Crystal  Symmetry  System  Theory  Remark  Result
Sc3Pd2Zn3(10-10) surface  P-62m  17.9 Å film  DFT-r2SCAN  -  D(E) averaged from about 0.2 eV below to about 0.2 eV above E_F 0.718 states/eV per atom
TiIr3(10-11) surface  P63/mmc  9.6 Å film  DFT-HSE06  -  D(E) averaged from about 0.2 eV below to about 0.2 eV above E_F 0.461 states/eV per atom
ScAgCuIn  F-43m  -  HSE12  -  D(E) averaged from about 0.2 eV below to about 0.2 eV above E_F 0.267 states/eV per atom; average v_F 7.732 10⁵ m/s
Y5Bi4Se(110) surface  I4/m  13.7 Å film  DFT-PBEsol  -  D(E) averaged from about 0.2 eV below to about 0.2 eV above E_F 0.271 states/eV per atom
Fe6Co5Ni(10-10) surface  P-3m1  3.4 Å film  PBEsol+SOC  doubtful  D(E) averaged from about 0.2 eV below to about 0.2 eV above E_F 0.955 states/eV per atom
VPd(001) surface  P4/nmm  17.8 Å film  BEEF-vdW  -  D(E) averaged from about 0.2 eV below to about 0.2 eV above E_F 1.392 states/eV per atom
CaMgLa2(110) surface  P4/mmm  8.5 Å film  MVS  -  D(E) averaged from about 0.2 eV below to about 0.2 eV above E_F 0.730 states/eV per atom
Ag7Cu2(100) surface  P-1  4.8 Å film  DFT-PBEsol  doubtful: a label or description may not fit the structure that was computed  D(E) averaged from about 0.2 eV below to about 0.2 eV above E_F 0.332 states/eV per atom